{"compound": "W₄SSe₇", "space_group": "Pm", "system": "substitutional I on the Se site (site 2 of 7), 1-in-14 replacement", "method": "DFT (LDA)", "remark": "doubtful: it includes the strain energy of another functional's geometry", "substitution energy [eV]": 1.55}
{"compound": "Ge₃Si₃N₈", "space_group": "C2", "system": "substitutional S on the N site (site 2 of 4), 1-in-16 replacement", "method": "MACE-MPA-0+D3(BJ) (machine-learned potential)", "substitution energy [eV]": 2.19}